Calculated properties

amorphous InGaZnO4, Ga atom (neighbours O at 1.82, 1.84, 1.88, 2.01 and 2.28 Å; nearest metal Zn at 2.87 Å), defect-free, melt-quenched sample 2
functional: HSE06 ΔSCF on r2SCAN geometries
remark: not checked against measurements; a learned potential made the glass
core-level Ga 2p binding-energy shift (relative to its element's mean in the defect-free film): 0.08 eV

beta-Ga2O3 (C2/m), C on O's site next to a vacancy of O, charge 0, on the Ga site with 4 O at 1.84 to 1.87 Å, the O site with 3 Ga at 1.84 to 1.94 Å and the O site with 4 Ga at 1.87 to 2.07 Å, atom: Ga with 1 C at 1.92 Å and 4 O at 1.93 to 2.15 Å, 1.9 Å from the defect
functional: HSE06 ΔSCF on r2SCAN geometries
remark: such values missed their lab check, which had only other elements
core-level Ga 2p binding-energy shift (relative to the same site in the perfect crystal): -0.60 eV
core-level Ga 2p binding-energy shift (relative to the mean over Ga's sites in the perfect crystal): -0.64 eV